First-principles data

Task: estimate the DFT (PBE) result for greenockite (cadmium(II) sulfide).
Answer: single-crystal elastic constant C33 87.44 GPa, single-crystal elastic constant C44 15.19 GPa, VRH Poisson's ratio 0.355, isotropic aggregate V_P 4.089 km/s, v_t (polycrystal) 1.941 km/s and elastic-constant Debye temperature T_D 219.8 K
In the lab, CdS (P63mc) shows a C33 of 93.8 GPa (wurtzite, 300 K), a C44 of 14.8 GPa (wurtzite), a Poisson's ratio of 0.38, a longitudinal speed of sound of 4.5 km/s (single crystal, 300 K, piezoelectrically active mode), a transverse speed of sound of 1.79 km/s and a Debye temperature of 219 K (wurtzite, 0 K).

Q: What does DFT (LDA) give for 2H-carborundum (initial structure: wurtzite)?
A: The single-crystal elastic constant C33 is 561.5 GPa, the single-crystal elastic constant C44 is 154.0 GPa, the VRH Poisson's ratio is 0.175, the H_V (empirical estimate) is 28.65 GPa, the isotropic aggregate V_P is 12.16 km/s and the v_t (polycrystal) is 7.631 km/s.
When SiC (phase not stated) is measured, the Poisson's ratio is 0.19 (ceramic, sintered), the longitudinal speed of sound is 12.5 km/s (macroscopically isotropic) and the transverse speed of sound is 7750 m/s (ceramic, ultrasonic pulse-echo). When SiC (α, P63mc) is measured, the Vickers hardness is 24 GPa (298 K, approximate value, micro Vickers indentation).

Task: estimate the DFT (PBEsol) result for Al₅N₄As in I4̄.
Answer: single-crystal elastic constant C33 244.2 GPa, single-crystal elastic constant C44 130.2 GPa, VRH Poisson's ratio 0.271, H_V (empirical estimate) 13.03 GPa, isotropic aggregate V_P 8.734 km/s and v_t (polycrystal) 4.895 km/s

Q: What does DFT (r2SCAN) give for GaBP₂ in P3m1?
A: The single-crystal elastic constant C33 is 319.6 GPa, the single-crystal elastic constant C44 is 68.66 GPa, the VRH Poisson's ratio is 0.200, the H_V (empirical estimate) is 12.80 GPa, the isotropic aggregate V_P is 7.769 km/s and the v_t (polycrystal) is 4.757 km/s.

Task: estimate the LAK result for 2H-aluminium nitride (pressurized to 10 GPa).
Answer: single-crystal elastic constant C33 422.9 GPa and single-crystal elastic constant C44 130.3 GPa
As measured, AlN (P63mc) at ambient pressure has a C33 of 388.5 GPa (single crystal, ultrasonic pulse-echo). As measured, AlN (wurtzite, P63mc) at ambient pressure has a C44 of 120 GPa (300 K).

Task: estimate the DFT (r2SCAN) result for ZrW₃C₄ in R3̄m.
Answer: single-crystal elastic constant C33 535.5 GPa, single-crystal elastic constant C44 238.5 GPa, VRH Poisson's ratio 0.268, isotropic aggregate V_P 6.700 km/s, v_t (polycrystal) 3.772 km/s and elastic-constant Debye temperature T_D 563.1 K

Task: estimate the revPBE result for wurtzite CdSe in P63mc.
Answer: single-crystal elastic constant C33 69.59 GPa, single-crystal elastic constant C44 12.90 GPa, VRH Poisson's ratio 0.338, isotropic aggregate V_P 3.417 km/s, v_t (polycrystal) 1.690 km/s and elastic-constant Debye temperature T_D 180.8 K
Measurements on CdSe (P63mc) find a C33 of 84.3 GPa (hexagonal, single crystal, 298 K), a C44 of 13.4 GPa (hexagonal, single crystal, 298 K), a Poisson's ratio of 0.37, a longitudinal speed of sound of 3.57 km/s (single crystal, low temperature, resonant Brillouin scattering), a transverse speed of sound of 1.54 km/s (300 K) and a Debye temperature of 181 K.

Q: What does r2SCAN+rVV10 give for SiGe3 in P-4m2?
A: The single-crystal elastic constant C33 is 139.0 GPa, the single-crystal elastic constant C44 is 72.34 GPa, the VRH Poisson's ratio is 0.203, the H_V (empirical estimate) is 8.999 GPa, the isotropic aggregate V_P is 5.848 km/s and the v_t (polycrystal) is 3.571 km/s.